DFT results

HSE06 predicts that B3PAsSb (P3m1) (at 2 GPa) has a theoretical E_g of 1.1 eV.

RS-DDH+SOC gives Ca2PbBr6 (C2/m, no. 12) (ε_biax = +1.2% in the (001) plane) a theoretical E_g of 4.6 eV.

LDA predicts that MgZn2S2Se (I-4m2, no. 119) ([110]–[001] shear strain: +2.25%) has a theoretical E_g of 2.1 eV.

mTASK gives Sr3Bi2Se6 (R-3m, no. 166) a theoretical E_g of 1.7 eV.